Simulation summary

Experiment gives K2S (Fm-3m) a cohesive energy of 199.9 kcal/mol, or 2.89 eV per atom (experimental atomization energy per formula unit). We ran DFT-r2SCAN on antifluorite potassium sulfide and found that its cohesive energy (Ec) is 2.82 eV per atom.
We ran r2SCAN+rVV10 on orthorhombic iron diselenide and found that its cohesive energy (Ec) is 3.78 eV per atom.
We ran DFT-r2SCAN on Zr5Sn3 (#193) and found that its cohesive energy (Ec) is 5.41 eV per atom.
When orthorhombic dicalcium germanide is calculated with DFT-r2SCAN, the cohesive energy (Ec) is 3.41 eV per atom.
Experimentally, Sc2O3 (Ia-3) has a cohesive energy of 7.07 eV per atom (heats of formation). We ran r2SCAN+rVV10 on cubic Sc2O3 (Ia-3) and found that its cohesive energy (Ec) is 7.31 eV per atom.
We ran r2SCAN+rVV10 on MnP-type palladium monogermanide and found that its cohesive energy (Ec) is 4.69 eV per atom.
When demicheleite-(Br) (bismuth sulfobromide) is calculated with r2SCAN+rVV10, the cohesive energy (Ec) is 3.02 eV per atom.
Measurements on BP (F-43m) find a cohesive energy of 229 kcal/mol, or 4.97 eV per atom (four-coordinate structure). When zinc-blende boron phosphide (using the r²SCAN-relaxed structure) is calculated with AFQMC, the cohesive energy (Ec) is 5.26 eV per atom.
We ran DFT-r2SCAN on NiB (Cmcm) and found that its cohesive energy (Ec) is 5.64 eV per atom.
When bismuth selenoiodide (#62) is calculated with DFT-r2SCAN, the cohesive energy (Ec) is 2.50 eV per atom.
We ran DFT-r2SCAN on C15 LuRh2 (Fd-3m) and found that its cohesive energy (Ec) is 5.86 eV per atom.
We ran DFT-r2SCAN on vanadium(III) oxychloride (#59) and found that its cohesive energy (Ec) is 5.14 eV per atom.
Measurements on CaCO3 (R-3c) find a cohesive energy of 2849.3 kJ/mol (298 K, enthalpy of atomisation at 298.15 K). When calcite CaCO3 (R-3c) is calculated with r2SCAN+rVV10, the cohesive energy (Ec) is 6.17 eV per atom.
We ran r2SCAN+rVV10 on francisite (BiCu3O2(SeO3)2Cl) and found that its cohesive energy (Ec) is 3.94 eV per atom.
We ran r2SCAN+rVV10 on Ni2TiIn (Fm-3m) and found that its cohesive energy (Ec) is 4.73 eV per atom.
In experiments on CdTe (F-43m), the cohesive energy is 2.08 eV per atom (zincblende). We ran DFT-r2SCAN on cadmium telluride and found that its cohesive energy (Ec) is 2.24 eV per atom.
We ran r2SCAN+rVV10 on osmium sesquisilicide (#60) and found that its cohesive energy (Ec) is 6.77 eV per atom.
Experimentally, ThS (Fm-3m) has a cohesive energy of 6.55 eV per atom (heat of atomization). When ThS (Fm-3m) is calculated with DFT-r2SCAN, the cohesive energy (Ec) is 6.46 eV per atom.
We ran DFT-r2SCAN on Nb5Ge3 (I4/mcm) and found that its cohesive energy (Ec) is 6.00 eV per atom.
We ran r2SCAN+rVV10 on cristobalite-type boron phosphate (#82) and found that its cohesive energy (Ec) is 6.06 eV per atom.
We ran r2SCAN+rVV10 on spinel CdCr2O4 (Fd-3m) and found that its cohesive energy (Ec) is 5.06 eV per atom.
We ran r2SCAN+rVV10 on K2SiO3 (P21/c) and found that its cohesive energy (Ec) is 5.11 eV per atom.
We ran DFT-r2SCAN on L12 PdAu3 and found that its cohesive energy (Ec) is 3.65 eV per atom.
When ThCr2Si2-type LaPd2As2 is calculated with DFT-r2SCAN, the cohesive energy (Ec) is 4.56 eV per atom.
When Na2Ga2GeS6 (#43) is calculated with DFT-r2SCAN, the cohesive energy (Ec) is 3.64 eV per atom.
We ran DFT-r2SCAN on RhGe (Pnma) and found that its cohesive energy (Ec) is 5.22 eV per atom.
In the lab, Tl2Te (C2/c) shows a cohesive energy of 2.22 eV per atom (heats of formation). We ran r2SCAN+rVV10 on Tl2Te (C2/c) and found that its cohesive energy (Ec) is 2.75 eV per atom.
When LiSAF (#163) is calculated with DFT-r2SCAN, the cohesive energy (Ec) is 5.21 eV per atom.
When cementite (iron carbide) (#62) is calculated with DFT-r2SCAN, the cohesive energy (Ec) is 5.25 eV per atom.
In experiments on Na2Se (Fm-3m), the cohesive energy is 2.72 eV per atom (heats of formation). We ran DFT-r2SCAN on antifluorite sodium selenide and found that its cohesive energy (Ec) is 2.83 eV per atom.
When brownmillerite Sr2Co2O5 (#46) is calculated with DFT-r2SCAN, the cohesive energy (Ec) is 5.13 eV per atom.
We ran r2SCAN+rVV10 on Cs2Hg6S7 (#102) and found that its cohesive energy (Ec) is 2.38 eV per atom.